DFT results

DFT (r2SCAN) gives MnNi4Zn3 in R-3m a plasma frequency ωp of 5.86 eV, a root-mean-square Fermi velocity of 7.29 ×10⁵ m/s, a ρ0λ product of 11.2 ×10⁻¹⁶ Ω m², a smallest intraband plasma frequency of 5.62 eV, a plasma frequency along the direction where it is highest of 5.97 eV and a best-axis ρλ of 10.7 ×10⁻¹⁶ Ω m².